Simulation summary

* Mg at the Σ17 (410)[001] symmetric tilt grain boundary in fcc Cu, one solute atom per 0.79 nm²: r2SCAN meta-GGA (remark: not checked against measurements) free-surface segregation energy from a substitutional site in bulk Cu (negative if bound) (solute at its most stable site on either fracture surface) -0.92 eV